Computed values

Task: estimate the harmonic transition-state theory on r2SCAN+rVV10//rev-vdW-DF2 result for SiHI* ⟶ SiI* + H* at the Si-terminated (011) facet of RhSi (MnP structure type, lattice constants b < a < c) (remark: the same calculation in rev-vdW-DF2 missed its lab check on barriers).
Answer: log10 of the forward rate constant in s⁻¹ at 200 °C 8.9, log10 of the forward rate constant in s⁻¹ at 300 °C 9.5, log10 of the forward rate constant in s⁻¹ at 400 °C 10.0 and common logarithm of the rate constant of the back reaction in s⁻¹ per site, at 300 °C and unit coverages 10.8

Q: What does detailed balance with unit sticking on optB88-vdW//rev-vdW-DF2 give for CH3NH2 adsorbed on W(110) (remark: the same calculation in rev-vdW-DF2 missed its lab check on binding energies)?
A: The log10 k_des (s⁻¹) at 200 °C is 2.6, the log10 k_des (s⁻¹) at 300 °C is 5.0 and the log10 k_des (s⁻¹) at 400 °C is 6.6.